[HSE06+rVV10 on r2SCAN+rVV10 geometries] single Na atom on free-standing monolayer 1H-MoSe2 with one Se of the top layer substituted by O, where it lands from above, in a periodic sheet of 81 atoms (remark: the spin state depends on the k-mesh): highest filled level relative to the vacuum (on the atom's side) = -3.81 eV, lowest empty level relative to the vacuum (on the atom's side) = -3.47 eV
[HSE06+rVV10 on r2SCAN+rVV10 geometries] isolated Li atom on suspended single-layer h-BN containing a V_B, strained 2% biaxially in tension, where it lands, in a periodic sheet of 71 atoms: highest filled level relative to the vacuum (on the atom's side) = -6.15 eV, lowest empty level relative to the vacuum (on the atom's side) = -4.11 eV
[HSE06+rVV10 on r2SCAN+rVV10 geometries] single Ta atom on freestanding pristine monolayer 1T-ZrS2, where it lands, in a periodic sheet of 48 atoms: highest filled level relative to the vacuum (on the atom's side) = -5.57 eV, lowest empty level relative to the vacuum (on the atom's side) = -4.88 eV
[HSE06+rVV10 on r2SCAN+rVV10 geometries] single Rh adatom on free-standing pristine monolayer h-BN under 2% biaxial tensile strain, where it lands, in a periodic sheet of 72 atoms: highest filled level relative to the vacuum (on the atom's side) = -5.02 eV, lowest empty level relative to the vacuum (on the atom's side) = -2.43 eV
[HSE06+rVV10 on r2SCAN+rVV10 geometries] isolated zirconium atom on a free-standing hexagonal BN monolayer with a quadruple vacancy, formed by removing one N atom and the three atoms bonded to it, where it lands, in a periodic sheet of 68 atoms: highest filled level relative to the vacuum (on the atom's side) = -6.38 eV, lowest empty level relative to the vacuum (on the atom's side) = -5.21 eV
[r2SCAN+rVV10] single Na adatom on a free-standing h-BN monolayer containing a divacancy, where it lands, in a periodic sheet of 70 atoms: highest filled level relative to the vacuum (on the atom's side) = -5.04 eV, lowest empty level relative to the vacuum (on the atom's side) = -3.29 eV
[HSE06+rVV10 on r2SCAN+rVV10 geometries] isolated Ni atom on suspended single-layer h-BN containing a V_B, strained 4% biaxially in tension, where it lands, in a periodic sheet of 71 atoms: highest filled level relative to the vacuum (on the atom's side) = -6.51 eV, lowest empty level relative to the vacuum (on the atom's side) = -4.74 eV
[r2SCAN+rVV10] one Ir atom on free-standing single-layer trigonal-prismatic (1H) MoS2 with one top-face S vacancy, at 4% biaxial tensile strain, where it lands from above, in a periodic sheet of 80 atoms: highest filled level relative to the vacuum (on the atom's side) = -5.69 eV, lowest empty level relative to the vacuum (on the atom's side) = -5.35 eV
[HSE06+rVV10 on r2SCAN+rVV10 geometries] single Li atom on freestanding pristine monolayer MoTe2 in the 1H phase, where it lands, in a periodic sheet of 63 atoms (remark: the spin state depends on the k-mesh): highest filled level relative to the vacuum (on the atom's side) = -3.91 eV, lowest empty level relative to the vacuum (on the atom's side) = -3.41 eV
[HSE06+rVV10 on r2SCAN+rVV10 geometries] single Pd atom on unsupported 1H-phase WSe2 monolayer with a W vacancy and three of the Se atoms bonded to it also missing, cut from the upper face, where it lands from above, in a periodic sheet of 77 atoms: highest filled level relative to the vacuum (on the atom's side) = -5.44 eV, lowest empty level relative to the vacuum (on the atom's side) = -4.60 eV
[HSE06+rVV10 on r2SCAN+rVV10 geometries] lone lead atom on a free-standing one-layer 1H-WSe2 membrane with one missing Se atom in the top face, where it lands from above, in a periodic sheet of 80 atoms: highest filled level relative to the vacuum (on the atom's side) = -5.17 eV, lowest empty level relative to the vacuum (on the atom's side) = -4.21 eV
[HSE06+rVV10 on r2SCAN+rVV10 geometries] single Ga atom on freestanding monolayer h-BN with one B vacancy, where it lands, in a periodic sheet of 71 atoms: highest filled level relative to the vacuum (on the atom's side) = -6.43 eV, lowest empty level relative to the vacuum (on the atom's side) = -1.49 eV
[HSE06+rVV10 on r2SCAN+rVV10 geometries] free-standing monolayer 1H-MoS2 with Nb in place of one Mo, in a periodic sheet of 81 atoms: highest filled level relative to the vacuum = -6.37 eV, lowest empty level relative to the vacuum = -6.03 eV
[HSE06+rVV10 on r2SCAN+rVV10 geometries] one Mo atom on free-standing monolayer 1H-WS2 with one S vacancy in the upper face, where it lands from above, in a periodic sheet of 80 atoms: highest filled level relative to the vacuum (on the atom's side) = -5.76 eV, lowest empty level relative to the vacuum (on the atom's side) = -4.13 eV
[HSE06+rVV10 on r2SCAN+rVV10 geometries] one Mo atom on free-standing monolayer h-BN with a six-atom hole (one ring), where it lands, in a periodic sheet of 66 atoms: highest filled level relative to the vacuum (on the atom's side) = -5.63 eV, lowest empty level relative to the vacuum (on the atom's side) = -3.62 eV
[HSE06+rVV10 on r2SCAN+rVV10 geometries] one Fe atom on a free-standing octahedral (1T) SnS2 monolayer missing one S atom from the upper face and a nearest S atom from the lower face, where it lands, in a periodic sheet of 46 atoms: highest filled level relative to the vacuum (on the atom's side) = -6.29 eV, lowest empty level relative to the vacuum (on the atom's side) = -5.06 eV